Calculated properties

Calculations on the product complex of the gas-phase silylation TaCl5 + Si2Cl6 → Ta(SiCl3)Cl4 + SiCl4 (singlet) with PW6B95-D3(BJ)//ωB97X-D3(BJ) (remark: not checked against measurements) yield a ΔH(298 K) relative to separated reactants of 1.8 kJ mol⁻¹.
Calculations on the precursor complex for gas-phase conversion of Hf(CH3CH2NCH3)4 and SiH3OH into Hf(CH3CH2NCH3)3(OSiH3) and CH3CH2NHCH3 (singlet; second reactant: a molecular model of a lone silanol, in its smallest model; surface modeled: silica) with ωB97M-V//ωB97X-D3(BJ) (remark: not checked against measurements) yield a ΔH(298 K) relative to separated reactants of -66.2 kJ mol⁻¹.
Calculations on an intermediate of the gas-phase ligand exchange Rh(cod)Cp + Al(CH3)3 → Rh(CH3)(cod) + Al(CH3)2Cp (singlet, with both the old and the new bonds; cod: 1,5-cyclooctadiene) with PW6B95-D3(BJ)//ωB97X-D3(BJ) (remark: not checked against measurements) yield a ΔH(298 K) relative to separated reactants of 9.5 kJ mol⁻¹.
Calculations on an intermediate of the gas-phase ligand exchange WCl5 + AlI3 → WCl4I + AlClI2 (doublet, with both the old and the new bonds) with PW6B95-D3(BJ)//ωB97X-D3(BJ) (remark: not checked against measurements; strong spin-orbit coupling is left out) yield a ΔH(298 K) relative to separated reactants of -111.3 kJ mol⁻¹.
With r2SCAN-D4//ωB97X-D3(BJ), we obtain for a ligand-exchange intermediate for ScBr3(g) + AlH(CH3)2(g) → ScHBr2(g) + Al(CH3)2Br(g) (singlet, both breaking and forming bonds present) (remark: not checked against measurements) a ΔH(298 K) relative to separated reactants of -154.0 kJ mol⁻¹.
With ωB97M-V//ωB97X-D3(BJ), we obtain for the Si(OCH3)3(CH2CHCH3)···Si(OH)(OSiH3)3 product complex formed from Si(OCH3)3(CH2CH2CH3) and Si(O)(OSiH3)3 in the gas phase (doublet; second reactant: a molecular model of a non-bridging oxygen, which is an Si-O radical; surface modeled: silica) (remark: not checked against measurements) a ΔH(298 K) relative to separated reactants of -161.2 kJ mol⁻¹.
With PBE0-D3(BJ)//ωB97X-D3(BJ), we obtain for the reactant complex of the gas-phase ligand exchange Ir(acac)(CO)2 + AlCl3 → IrCl(CO)2 + Al(acac)Cl2 (singlet; acac: acetylacetonate) (remark: not checked against measurements) a ΔH(298 K) relative to separated reactants of -102.3 kJ mol⁻¹.
With PBE0-D3(BJ)//ωB97X-D3(BJ), we obtain for the encounter complex of AlF3 and SiF2 preceding the gas-phase insertion that yields Al(SiF3)F2 (singlet spin state) (remark: not checked against measurements) a ΔH(298 K) relative to separated reactants of -50.6 kJ mol⁻¹.
Calculations on the IrCl(CO)3···N2H4 precursor complex on the gas-phase protolysis pathway to Ir(NH2NH)(CO)3 + HCl (singlet spin state) with r2SCAN-D4//ωB97X-D3(BJ) (remark: not checked against measurements) yield a ΔH(298 K) relative to separated reactants of -41.4 kJ mol⁻¹.
With PW6B95-D3(BJ)//ωB97X-D3(BJ), we obtain for the pre-reactive complex of RuOF4 and NH3 in their gas-phase addition to form Ru(NH2)(OH)F4 (singlet spin state) (remark: not checked against measurements) a ΔH(298 K) relative to separated reactants of -86.8 kJ mol⁻¹.
With r2SCAN-D4//ωB97X-D3(BJ), we obtain for the NbBr5···N2H4 precursor complex on the gas-phase protolysis pathway to Nb(NH2NH)Br4 + HBr (singlet spin state) (remark: not checked against measurements) a ΔH(298 K) relative to separated reactants of -112.6 kJ mol⁻¹.
Calculations on a ligand-exchange intermediate for WOF4(g) + AlH(CH3)2(g) → WH(O)F3(g) + Al(CH3)2F(g) (singlet, both breaking and forming bonds present) with PBE0-D3(BJ)//ωB97X-D3(BJ) (ωB97X-V for some structures) (remark: not checked against measurements) yield a ΔH(298 K) relative to separated reactants of -137.1 kJ mol⁻¹.
Calculations on the product complex of the gas-phase reaction Hf(CH3O)(MeCp)2(CH3) + B(OH)(OSiH3)2 → Hf(OB(OSiH3)2)(MeCp)2(CH3) + CH3OH (singlet; second reactant: a molecular model of boron's hydroxyl; surface modeled: silica) with PBE0-D3(BJ)//ωB97X-D3(BJ) (remark: not checked against measurements) yield a ΔH(298 K) relative to separated reactants of -57.0 kJ mol⁻¹.
Calculations on the product complex of the gas-phase ligand exchange Pt(acac)2 + Al(CH3)3 → Pt(acac)(CH3) + Al(acac)(CH3)2 (singlet; acac: acetylacetonate) with ωB97M-V//ωB97X-D3(BJ) (remark: not checked against measurements) yield a ΔH(298 K) relative to separated reactants of -290.5 kJ mol⁻¹.
With r2SCAN-D4//ωB97X-D3(BJ), we obtain for an intermediate of the gas-phase ligand exchange Ru(dmpd)2 + AlH3 → RuH(dmpd) + AlH2(dmpd) (singlet, with both the old and the new bonds; dmpd: 2,4-dimethylpentadienyl) (remark: not checked against measurements) a ΔH(298 K) relative to separated reactants of -107.7 kJ mol⁻¹.
With PBE0-D3(BJ)//ωB97X-D3(BJ), we obtain for the gas-phase MoO2F2 + AlH3 ligand-exchange product complex before dissociation into MoH(O)2F and AlH2F (singlet spin state) (remark: not checked against measurements) a ΔH(298 K) relative to separated reactants of -218.1 kJ mol⁻¹.